## α-quartz silicon(IV) oxide, phosphorus on the silicon site complexed with sulfur on the oxygen site, in its lowest form at each charge
r²SCAN results
remark: not checked against measurements
lowest principal value of the elastic dipole (positive if it expands the crystal) (charge -1, Fermi level at the valence band top): 5.0 eV
middle principal value of the elastic dipole (positive if it expands the crystal) (charge -1, Fermi level at the valence band top): 6.4 eV
highest principal value of the elastic dipole (positive if it expands the crystal) (charge -1, Fermi level at the valence band top): 13.1 eV